First-principles data

Calculations on cubic LiLuFeH6 (space group #216) (temperature: 300, mass of: Lu, mass: 88.9) with Boltzmann equation in r2SCAN, with Lu's mass set to 88.9 yield a mean lattice thermal conductivity at 300 K by the Boltzmann equation in r2SCAN, with one element's mass changed of 7.45 W/(m K), a lattice thermal conductivity in its best direction at 300 K by the Boltzmann equation in r2SCAN, with one element's mass changed of 7.45 W/(m K), a lattice thermal conductivity in its worst direction at 300 K by the Boltzmann equation in r2SCAN, with one element's mass changed of 7.45 W/(m K), a ratio of the best direction's lattice thermal conductivity to the worst's at 300 K by the Boltzmann equation in r2SCAN, with one element's mass changed of 1.00, a mean lattice thermal conductivity with one isotope of each element at 300 K by the Boltzmann equation in r2SCAN, with one element's mass changed of 7.48 W/(m K) and a mean width of the phonons, as a share of their frequency, at 300 K by the Boltzmann equation in r2SCAN, with one element's mass changed of 3.10 %.